When Mg5Tc2N8 [#6] is calculated with r²SCAN, the density is 3.48 g/cm³, the energy above competing phases is 48 meV/atom and the cohesive energy is 4.58 eV/atom.
We ran r²SCAN on Mg35Se [#156] and found that its density is 1.91 g/cm³, its energy above competing phases is 63 meV/atom, its cohesive energy is 1.75 eV/atom and its states at Fermi level is 0.41 per eV per atom.
We ran r²SCAN on Ba2TiO4 [#139] and found that its density is 5.99 g/cm³, its energy above competing phases is 15 meV/atom and its cohesive energy is 6.15 eV/atom. In experiments on Ba2TiO4 (P21/c), the density is 5.3 g/cm³ (pycnometric).
When Li4MoFe8 [#87] is calculated with r²SCAN, the density is 5.49 g/cm³, the energy above competing phases is 261 meV/atom, the cohesive energy is 3.53 eV/atom and the states at Fermi level is 0.63 per eV per atom.